Calculated properties

Calculations on the gas-phase reaction Ru(CO)4(PF3) → Ru(CO)4 + PF3 with PBE0-D3(BJ) yield a Ru-P bond length to the leaving ligand in the reactant of 2.235 Å, an overall Wiberg-Mayer bond order between the leaving ligand and the rest of the complex of 0.62, a relaxed force constant of the bond that breaks of 196 N/m, a total Bader charge of the departing ligand in the reactant complex of 0.01 e and an electronic bond dissociation energy without fragment relaxation of 179 kJ mol⁻¹.